Simulation summary

oxygen on Ir(111), after 100 L of O2 at 300 K
functional: PET-MAD (a learned potential)
adsorption energy of the last O atoms added: -2.13 eV
⟨E_ads(O)⟩: -2.44 eV

O/Rh(1 ML)/Ir(111) (30 L O2 dosed at 400 K)
functional: BEEF-vdW (VASP)
adsorption energy of the last O atoms added: -1.34 eV
⟨E_ads(O)⟩: -1.58 eV